Calculations on Pb5Se2Te3 (space group C2/m) (-1% biaxial strain in the (001) plane) with GFN1-xTB (tight binding) yield a mean atomic volume of 28.0 Å3/atom.
Calculations on hexagonal LaTiGe₃ (space group P6₃/mmc, no. 194) with DFT-PBE yield a mean atomic volume of 20.6 Å3/atom.